Computed values

MS2 gives Sc3CuZnCd2Si2 [Amm2] a density of states within about 0.4 eV of the Fermi level of 0.347 states/eV per atom.

HISS predicts that a (010)-oriented ordered PbSnSe0.5Te1.5 surface [C2/m] (8.9 Å thin film) (remark: doubtful: it includes the strain energy of another functional's geometry) has a surface energy of 0.19 J/m².

HSE12 gives a (0001)-oriented NbNi3 surface [R-3m] (12.8 Å thin film) (remark: doubtful: it includes the strain energy of another functional's geometry) a surface energy of 2.35 J/m².

HISS predicts that a (100)-oriented CaTiN2 surface [Pmmn] (5.4 Å thin film) has an ionization potential of 4.39 eV.

r2SCAN gives AlGaSeSTe [Cc] a reflectance at 589 nm of 21.51 %, a refractive index at 589 nm of 2.730, an extinction coefficient at 589 nm of 0.000, a refractive index at 193 nm of 2.094 and an extinction coefficient at 193 nm of 1.960.

optB88-vdW predicts that a (10-10)-oriented RuIr surface [P-3m1] (7.0 Å thin film) has a density of states within about 0.2 eV of the Fermi level of 1.216 states/eV per atom.

r2SCAN+D3(BJ) predicts that a neutral O interstitial in ZrTi2Sn2S10 [P3m1] (45-atom cell, from the pure elements) has a defect formation energy of -0.95 eV.

sX-LDA gives a (010)-oriented SrCaHgP2 surface [Cmc21] (8.3 Å thin film) a calculated band gap of 0.73 eV.